magnesium iridium oxide MgIrO4 (No. 30)
functional: r2SCAN
rms displacement of O along the a axis at 298 K: 0.068 angstrom
rms displacement of O along the b axis at 298 K: 0.075 angstrom
O c-axis RMS displacement at 298 K: 0.071 angstrom